PBE run on Ca4LaMg4In (P4/m) finished: mass density = 2.77 g/cm^3, energy above the lowest-energy combination of other phases = 24 meV per atom, cohesion energy = 2.20 eV atom⁻¹, electronic density of states at the Fermi level N(EF) = 0.79 per eV per atom
r2SCAN+U run on CaYMn2O6 (P21/m) finished: mass density = 5.14 g/cm^3, energy above the lowest-energy combination of other phases = -3 meV per atom, electronic density of states at the Fermi level N(EF) = 0.13 per eV per atom
r2SCAN run on MgCuBe (Cmcm) finished: mass density = 4.21 g/cm^3, energy above the lowest-energy combination of other phases = 28 meV per atom, cohesion energy = 3.23 eV atom⁻¹, electronic density of states at the Fermi level N(EF) = 0.22 per eV per atom
r2SCAN run on LaNi4Cu (P-6m2) finished: mass density = 8.51 g/cm^3, energy above the lowest-energy combination of other phases = 2 meV per atom, cohesion energy = 4.63 eV atom⁻¹, electronic density of states at the Fermi level N(EF) = 0.74 per eV per atom